Simulation summary

When Ge-doped BAs (F-43m, 6.25% of As sites substituted, 2.3×10²¹ cm⁻³) (neutral dopants in a periodic supercell, lattice constants fixed at the undoped r2SCAN values, -43m site symmetry) is calculated with r2SCAN (remark: not checked against measurements), the mean radius R1 of the first coordination shell of Ge is 2.081 angstrom, the displacement of the Ge atom from its ideal lattice site is 0.00 angstrom and the average bond length of the replaced host atom before doping is 2.072 angstrom.